Simulation summary

Formula	Symmetry	System	Method	Nearest-neighbor Sn–B distance (4 B atoms) [Å]	Sn–B stretching force constant for the 4 nearest B neighbors [eV/Å²]
zinc-blende BP	F-43m	Sn on P's site, charge -1	DFT (r2SCAN)	2.17	10.6